{"formula": "Ta_Cu defect 4.1 Å below the Cu(111) surface", "xc": "rev-vdW-DF2", "height of Ta relative to the top atomic plane of the clean surface [Å]": -4.06, "Ta off-centering distance [Å]": 0.09, "distance between Ta and the closest Cu atom [Å]": 2.58, "atoms-in-molecules (AIM) charge of tantalum [e]": 1.02, "maximum host-atom displacement [Å]": 0.13}
{"formula": "Ta_Mo defect 1.4 Å below the Mo(100) surface", "xc": "rev-vdW-DF2", "height of Ta relative to the top atomic plane of the clean surface [Å]": -1.41, "Ta off-centering distance [Å]": 0.02, "distance between Ta and the closest Mo atom [Å]": 2.57, "atoms-in-molecules (AIM) charge of tantalum [e]": 0.54, "maximum host-atom displacement [Å]": 0.10}